DFT results

At the VASP (PBEsol, Makov-Payne) level, threefold-coordinated F adjacent to Y in 2 nm HfO2 on 1.17 nm SiO2 shows a BE of 0.518 eV, a log10 of the gate threshold voltage drift in mV of -0.871, a log₁₀ of the leakage current density through the gate stack in A/cm² of -2.36 and a log₁₀ of the random telegraph noise (RTN) in µV of 1.82.